Computed values

GGA-PBEsol predicts that Zn3NiO4 in Cmmm (remark: not the ground state) has a K0 of 194 GPa.
GGA-PBEsol gives Al2Pd7Sr3 in R-3m a K0 of 96 GPa.
PET-OMAD-S (machine-learned potential) predicts that Ag8Sn in I4/mmm has a K0 of 105 GPa.
r2SCAN meta-GGA gives Au2Nb in Cmmm a K0 of 197 GPa.
SevenNet-l3i5 (machine-learned potential) predicts that Ir3S2Te4 in C2/m has a K0 of 63 GPa.
PET-OMat-S (machine-learned potential) predicts that AuCa2Ir2Ru in C2/m has a K0 of 131 GPa.
MACE-MPA-0 (machine-learned potential) predicts that V9Te7Se in P1 has a K0 of 47 GPa.
GGA-PBEsol gives MgPbS2 in R-3m a K0 of 68 GPa.